compound, symmetry, system, functional, remark, result
rhombohedral GaAl3As3Bi, "R3m, No. 160", "neutral V(Ga), 32-atom host supercell", PBEsol, "doubtful: the moment doesn't fit the electron count, so bands are partly filled on this k-mesh", theoretical ε(lowest unoccupied) − ε(highest occupied) 0.000 eV
Sn4Pt4SbS15, P3m1, -, r2SCAN+D3(BJ), -, theoretical ε(lowest unoccupied) − ε(highest occupied) 0.000 eV
trigonal GaAlN2, "P3m1, No. 156", "neutral V(Ga) (site 2 of 2), 32-atom host supercell", HSEsol, -, theoretical ε(lowest unoccupied) − ε(highest occupied) 0.826 eV; net magnetic moment of the simulation cell (spin only) 3 Bohr magnetons; maximum spin magnetic moment on a single atom 0.509 Bohr magnetons
triclinic NaScZn4As4, "P-1, No. 2", -, LDA, -, theoretical ε(lowest unoccupied) − ε(highest occupied) 0.000 eV
trigonal In5GaTe2Se4, "P3m1, No. 156", "neutral Se(Te) (site 2 of 2), 36-atom host supercell", HSE06@PBE, -, theoretical ε(lowest unoccupied) − ε(highest occupied) 0.191 eV
trigonal Ge3Si, "P3m1, No. 156", -, rev-vdW-DF2, -, theoretical ε(lowest unoccupied) − ε(highest occupied) 0.028 eV
Cu2O, Pn-3m, "neutral O interstitial, 24-atom cell", PBEsol, "doubtful: the moment doesn't fit the electron count, so bands are partly filled on this k-mesh", theoretical ε(lowest unoccupied) − ε(highest occupied) 0.000 eV
trigonal Mg2CdO3, "P-3m1, No. 164", "N(O) (next to 3 Cd and 3 Mg), on 1 of 12 sublattice sites", PBEsol, -, theoretical ε(lowest unoccupied) − ε(highest occupied) 0.000 eV